DFT results

| Formula | Space group | System | Theory | Remark | Direct nonradiative multiphonon electron capture cross section at T = 300 K, initial charge state 0 [cm²] |
|---|---|---|---|---|---|
| ordered Hf0.5Zr0.5O2 | Pc | Sc–H defect pair (Sc_Hf–H_i), net spin 0 μB at charge 0 and 1 μB at charge -1 | HISS + one-dimensional multiphonon theory with HSE06 coupling | one charge is never the lowest (negative U); from an extrapolated curve; such values missed their lab check badly, and real capture can be far faster | 6.6e-16 |